{"compound": "VFe2Rh", "space_group": "I4/mmm", "method": "DFT-PBEsol", "remark": "doubtful", "speed of sound (longitudinal, polycrystalline) [km/s]": 6.045, "polycrystalline transverse sound velocity [km/s]": 3.465, "θD from the mean sound velocity [K]": 504.5}
{"compound": "SrCaGe", "space_group": "F-43m", "method": "PBEsol0", "speed of sound (longitudinal, polycrystalline) [km/s]": 4.301, "polycrystalline transverse sound velocity [km/s]": 2.597, "θD from the mean sound velocity [K]": 265.6}
{"compound": "ZrMoW4", "space_group": "F-43m", "method": "PET-OMAD-S (machine-learned potential)", "speed of sound (longitudinal, polycrystalline) [km/s]": 4.967, "polycrystalline transverse sound velocity [km/s]": 2.497, "θD from the mean sound velocity [K]": 322.9}
{"compound": "AlNbO4", "space_group": "F-43m", "method": "MACE-MPA-0 (machine-learned potential)", "speed of sound (longitudinal, polycrystalline) [km/s]": 7.067, "polycrystalline transverse sound velocity [km/s]": 2.879, "θD from the mean sound velocity [K]": 334.6}
{"compound": "AcLu3O6", "space_group": "Cm", "method": "DFT-HSE06", "speed of sound (longitudinal, polycrystalline) [km/s]": 4.530, "polycrystalline transverse sound velocity [km/s]": 2.157, "θD from the mean sound velocity [K]": 297.9}
{"compound": "CsGaTe2", "space_group": "P42/m", "method": "DFT-r2SCAN", "speed of sound (longitudinal, polycrystalline) [km/s]": 1.732, "polycrystalline transverse sound velocity [km/s]": 0.927, "θD from the mean sound velocity [K]": 80.83}
{"compound": "Cd3SnSe4", "space_group": "Pm-3m", "method": "DFT (LDA)", "speed of sound (longitudinal, polycrystalline) [km/s]": 4.072, "polycrystalline transverse sound velocity [km/s]": 2.147, "θD from the mean sound velocity [K]": 253.8}
{"compound": "zinc-blende GaSb", "space_group": "F-43m", "experiment": "longitudinal speed of sound = 4.26 km/s (298 K), transverse speed of sound = 2.52 km/s, Debye temperature = 266 K", "method": "DFT-r2SCAN", "speed of sound (longitudinal, polycrystalline) [km/s]": 4.174, "polycrystalline transverse sound velocity [km/s]": 2.447, "θD from the mean sound velocity [K]": 263.4}
{"compound": "HfTaB4", "space_group": "Immm", "method": "DFT-PBEsol", "speed of sound (longitudinal, polycrystalline) [km/s]": 7.133, "polycrystalline transverse sound velocity [km/s]": 4.464, "θD from the mean sound velocity [K]": 695.1}
{"compound": "LaIn2BiTeS3", "space_group": "Pm", "method": "DFT-PBEsol", "speed of sound (longitudinal, polycrystalline) [km/s]": 2.884, "polycrystalline transverse sound velocity [km/s]": 1.558, "θD from the mean sound velocity [K]": 169.6}
{"compound": "Nb3VPt6Zn2", "space_group": "I4mm", "method": "DFT-PBEsol", "speed of sound (longitudinal, polycrystalline) [km/s]": 5.007, "polycrystalline transverse sound velocity [km/s]": 2.689, "θD from the mean sound velocity [K]": 363.2}
{"compound": "KRbGeAs2", "space_group": "Ima2", "method": "DFT-PBEsol", "speed of sound (longitudinal, polycrystalline) [km/s]": 3.004, "polycrystalline transverse sound velocity [km/s]": 1.587, "θD from the mean sound velocity [K]": 167.0}